DFT results

With r2SCAN+rVV10, we obtain for WSe₂ (P6₃/mmc) (2H structure, tensile strain applied along [0001], other strain components free to relax) a shortest W-Se distance (among the unstrained crystal's neighbours, at the highest stress) of 2.53 Å and a longest W-Se distance (among the unstrained crystal's neighbours, at the highest stress) of 2.53 Å.
Calculations on t-phase Hf₀.₂₅Zr₀.₇₅O₂ (space group P42/nmc) with 6.25 cation% Ce (cell and ions relaxed to zero stress, single Zr₂₃Hf₇Ce₂O₆₄ SQS cell) with DFT-r2SCAN (remark: the same calculation in r2SCAN+rVV10 missed its lab check) yield an energy relative to the polar Pca21 phase of 32.0 meV per formula unit.
Calculations on the gas-phase dissociative ionization e⁻ + ZnCl(OCH2CF3) → ZnCl⁺ + OCH2CF3 + 2 e⁻ with PBE0-D3(BJ)//ωB97X-D3(BJ) (remark: not checked against measurements) yield a thermochemical threshold energy at 0 K of 12.48 eV.
Calculations on an O atom (neighbours Ga at 1.82 Å (which has 4 O), Ga at 1.83 Å (4 O), In at 2.10 Å (5 O)) in amorphous InGaZnO4 of low density (5.53 g/cm³) (defect-free, quenched sample 8) with LAK ΔSCF on r2SCAN geometries (remark: not checked against measurements; a learned potential made the glass) yield a core-level O 1s binding-energy shift (relative to its element's mean in the defect-free film) of 0.31 eV.
Calculations on a Si atom (in C3H9Si; bonded to 3 C, and to O of the surface) of the adsorbed product of the step O-H* + SiMe3(NMe2) → O-SiMe3* + HNMe2 on GaN(0001) with 0.75 ML OH and 0.25 ML H₂O together capping every top Ga atom (coverage = 0.95/nm2) with r2SCAN on r2SCAN+rVV10 geometries (remark: the slab has an unscreened polarization field; the surface is metastable, as it has a lower form; the product may have lower forms) yield a Bader charge of Si (ground state) of 2.92 e, a Bader charge of Si (with the core hole, counting its charge) of 2.27 e and an adsorbate's gain of Bader electrons with the core hole (which overstates the charge transfer) of 0.24.
Calculations on the reaction Si2H6* → SiH3SiH2* + H* on Si-terminated IrSi(011) (axes b < a < c) with rev-vdW-DF2 (remark: it probably has a faster way to split) yield a Si-H distance in the transition state (breaking bond) of 1.64 Å, a magnitude of the transition state's imaginary frequency (rigid slab) of 129 cm-1, a net Bader charge on the adsorbate in the transition state of -0.13 e and a zero-point correction to the forward barrier of 0.01 eV.
With DFT-r2SCAN, we obtain for an O atom (of a hydroxyl; neighbours Zn at 1.98 Å (which has 4 O), Zn at 2.00 Å (4 O), Zn at 2.09 Å (4 O); H at 1.022 Å; 1.02 Å from the defect) at interstitial H (charge +1; as a hydroxyl; nearest metals Zn at 2.3 Å, Zn at 2.3 Å, Zn at 2.7 Å, Zn at 2.7 Å and Ga at 2.8 Å) in amorphous In-Ga-Zn-O (In:Ga:Zn = 2:1:3) (remark: such values missed their lab check; a learned potential made the glass) a quadrupole coupling C_Q of ¹⁷O of -2.87 MHz and a field-gradient asymmetry η of 0.86.
Calculations on the gas-phase electron-impact dissociative ionization e + HfCl₃(NH₂) → HfCl₂(NH₂)⁺ + Cl + 2e with r2SCAN-D4//ωB97X-D3(BJ) (remark: not checked against measurements) yield a thermochemical threshold energy at 0 K of 12.38 eV.